r2SCAN+rVV10 predicts that a two-dimensional NbOCl$_2$ monolayer with the NbOI$_2$-type lattice (at +4% strain along the halogen-bridged axis with the other axis held, uniform polarization reversal at fixed lattice, s is the path length over all atoms) (remark: not checked against measurements) has an energy relative to the start at s = 0.04 Å of 3.0 meV per 8-atom cell, an energy relative to the start at s = 0.09 Å of 12.3 meV per 8-atom cell, an energy relative to the start at s = 0.13 Å of 17.3 meV per 8-atom cell, an energy relative to the start at s = 0.18 Å of 10.5 meV per 8-atom cell and an energy relative to the start at s = 0.24 Å of 5.7 meV per 8-atom cell.